DFT results

1. Al₃PtHf₃Ge₂(101̄0) surface (P6̄2m, no. 189), 17.6 Å film: r2SCAN average nearest-neighbor distance 2.629 angstrom, height difference between the highest and lowest nuclei in the film 16.04 angstrom, minimum interatomic distance 2.510 angstrom
2. AuAl2, (311) film, about 13 Å thick, with Ga for the outermost Al: PBEsol average nearest-neighbor distance 2.571 angstrom, thickness excluding van der Waals radii 11.78 angstrom, distance from a substituted site to the nearest host atom in the film 2.560 angstrom
3. Ti₂Se(100) surface (C2/m, no. 12), 13.7 Å film: r2SCAN average nearest-neighbor distance 2.599 angstrom, height difference between the highest and lowest nuclei in the film 11.48 angstrom, minimum interatomic distance 2.542 angstrom
4. CaLi₂I₄(110) surface (C2/m, no. 12), 17.3 Å film: HSE06 average nearest-neighbor distance 2.775 angstrom, height difference between the highest and lowest nuclei in the film 16.92 angstrom, minimum interatomic distance 2.623 angstrom